First-principles data

When the reaction [C4H9S]* + InCp → C5H5* + [C4H9S]In (InCp = (cyclopentadienyl)indium) at a full inhibitor layer of butanethiol (bound by BuSH → C4H9S* + ½ H2; 5.6 per nm²) on clean (100)-oriented TiN surface (1.78 nm² cell, gas at 10 Pa) is calculated with transition-state theory on rev-vdW-DF2//r2SCAN+rVV10 (remark: not checked against measurements; from a constrained structure, not a true saddle; the final products' energy is unknown; the reference layer relaxed to a lower form; with estimated vibrations), the lg(r_net / s⁻¹) per site, competing pathways excluded, T = 150 °C is -41.9, the lg(r_net / s⁻¹) per site, competing pathways excluded, T = 250 °C is -33.9 and the lg(r_net / s⁻¹) per site, competing pathways excluded, T = 350 °C is -28.3.
We ran rev-vdW-DF2//r2SCAN+rVV10 on bis(ethylcyclopentadienyl)ruthenium adsorbed on amino-functionalized HfO₂(001) (monoclinic phase, μ-NH₂ coverage 3.8/nm², μ-OH coverage 3.8/nm²) (1.06 nm² cell) (remark: not checked against measurements; crowded by its periodic images; the slab has a lower form) and found that its adsorption energy of the intact molecule, negative when bound is -0.81 eV.
We ran transition-state theory on optB88-vdW//r2SCAN+rVV10 on the reaction [C6H6N]* + TiBr4 → Br* + [C6H6N]TiBr3 at a full inhibitor layer of aniline (bound by aniline → C6H6N* + ½ H2; 5.4 per nm²) on bare Cu(111) (1.48 nm² cell, gas at 10 Pa) (remark: not checked against measurements; a lower path may exist; from a constrained structure, not a true saddle; the final products' energy is unknown; with estimated vibrations) and found that its lg(r_net / s⁻¹) per site, competing pathways excluded, T = 250 °C is -54.4, its lg(r_net / s⁻¹) per site, competing pathways excluded, T = 400 °C is -42.3 and its lg(r_net / s⁻¹) per site, competing pathways excluded, T = 550 °C is -34.6.
When bis(ethylcyclopentadienyl)ruthenium adsorbed on a full inhibitor layer of (tert-butyl)(dimethylamino)dimethylsilane (bound by SiMe2(tBu)(NMe2) + H* → SiC6H15* + C2H7N; 2.1 per nm²), less one molecule per cell, on OH-terminated amorphous SiO₂ (4.1 OH nm⁻²) (1.45 nm² cell, gas at 10 Pa) is calculated with transition-state theory on r2SCAN+rVV10 (remark: not checked against measurements; one patch of a glass that a learned potential made; the slab has a lower form; with estimated vibrations), the log10 of the fractional coverage of physisorbed or chemisorbed intact molecules in equilibrium with the gas at 250 °C, not counting reactions is -6.5.
When the reaction RuCpEt(CO)2 → Ru(C5H5)Et(CO)* + CO* (RuCpEt(CO)2 = dicarbonyl(cyclopentadienyl)(ethyl)ruthenium) at a full inhibitor layer of butanethiol (bound by BuSH → C4H9S* + ½ H2; 5.7 per nm²), less one molecule per cell, on bare Ru(0001) (1.57 nm² cell, gas at 10 Pa) is calculated with transition-state theory on r2SCAN+rVV10 (remark: not checked against measurements; from a constrained structure, not a true saddle; the inhibitors move aside, over an unknown barrier; the top may be a constrained point on the way into the layer; with estimated vibrations), the lg(r_net / s⁻¹) per site, competing pathways excluded, T = 150 °C is -11.8 and the lg(r_net / s⁻¹) per site, competing pathways excluded, T = 250 °C is -10.0.
We ran transition-state theory on rev-vdW-DF2//r2SCAN+rVV10 on TaCl5 adsorbed on a full inhibitor layer of aniline (bound by aniline → C6H6N* + ½ H2; 2.7 per nm²), less one molecule per cell, on bare W(110) (1.48 nm² cell) (remark: not checked against measurements; with estimated vibrations) and found that its activation energy of non-dissociative desorption at 400 °C (Arrhenius) is 3.21 eV, its 250 °C rate constant for desorption as the intact molecule, as log10(k/s⁻¹) is -13.1, its 400 °C rate constant for desorption as the intact molecule, as log10(k/s⁻¹) is -6.2 and its 550 °C rate constant for desorption as the intact molecule, as log10(k/s⁻¹) is -1.8.
We ran transition-state theory on rev-vdW-DF2//r2SCAN+rVV10 on the reaction N-H* + SiCl4 → N-SiCl3* + HCl on a-Si₃N₄ surface bearing 4.3 NH₂ groups and 4.3 NH groups per nm² (1.16 nm² cell, gas at 10 Pa) (remark: this method missed its lab check on sticking probabilities; a lower path may exist; an adduct forms first, over the path's highest saddle; its edge-sharing tetrahedra may be unusually reactive; one patch of a glass that a learned potential made; the slab has a lower form) and found that its log10 of the probability of reaction per gas-surface collision at 250 °C is -3.2.